Sc2ZrPt in Cmcm was studied in r²SCAN, where its free-carrier plasma frequency equals 2.78 eV, its r.m.s. Fermi speed equals 2.36 ×10⁵ m/s, its bulk resistivity × electron mean free path equals 16.4 ×10⁻¹⁶ Ω m², its ħω_p,min equals 1.94 eV, its maximum Drude plasma frequency equals 3.72 eV and its figure of merit ρλ along the optimal transport axis equals 9.92 ×10⁻¹⁶ Ω m².